r²SCAN+D3(BJ) run on (1 0 0) ordered Sc₀.₂₅In₀.₅Al₀.₂₅N surface (I4̄), 7.2 Å film finished: surface energy σ = 3.28 J/m²
HSE12 run on bismuth selenide bromide (P6₃mc), sheet, 3 layers finished: calculated band-gap energy = 1.74 eV [observed: bulk BiSeBr (Pnma): optical gap = 1.54 eV (light polarised E perpendicular to c)]
DFT (r2SCAN) run on LiO3 (Imm2), (010) surface, 5.0 Å film (remark: doubtful) finished: work function = 6.45 eV
DFT (LDA) run on barium zirconium oxide (I4/mcm) finished: calculated max. energy gap near EF = 3.086 eV, calculated electronic gap between occupied and empty levels = 3.086 eV [observed: BaZrO3 (cubic perovskite, Pm-3m): band gap = 5.3 eV]
DFT (r2SCAN) run on Ba₃Zn₄Si₄ (Immm), neutral silicon-on-zinc antisite (Si_{Zn}) (4-fold site), 33-atom cell finished: N(E) within ~0.4 eV of EF = 0.327 states/eV per atom
optPBE-vdW run on KNaLaNbO5 (P4/nmm) finished: calculated max. energy gap near EF = 3.681 eV, calculated electronic gap between occupied and empty levels = 3.681 eV
DFT (PBEsol) run on Y₄RuCu₂Zn (R3̄m) finished: elastic tensor component C33 = 146.8 GPa, elastic tensor component C44 = 34.21 GPa, polycrystalline Poisson's ratio ν (Hill average) = 0.310, vL (polycrystal) = 4.474 km s⁻¹, transverse sound velocity vt of the polycrystalline aggregate = 2.346 km s⁻¹, θD from the mean sound velocity = 286.7 K
SevenNet-0 (machine-learned potential) run on BaAu₂SiSe₄ (I222), neutral missing selenium atom (V_{Se}), 32-atom cell, from the pure elements finished: formation enthalpy = 1.01 eV
MACE-MPA-0+D3(BJ) (machine-learned potential) run on SbSeCl (P2₁/m), neutral selenium-on-antimony antisite (Se_{Sb}), 24-atom cell, from the pure elements finished: formation enthalpy = 1.47 eV
DFT (LDA) run on Ir₂Zn₂Ga (P4/mbm), neutral iridium-on-gallium antisite (Ir_{Ga}), 30-atom cell, from the pure elements (remark: doubtful: it includes the strain energy of another functional's geometry) finished: formation enthalpy = 2.42 eV
EAM (force field) run on (0 1 0) NiAu₅Cu₆ surface (Cmmm), 11.7 Å film finished: surface energy σ = 1.36 J/m²
PET-MAD-S 1.6 (machine-learned potential) run on ordered Sn₀.₅Ge₀.₅C₄ (Cm) finished: bulk modulus K = 266 GPa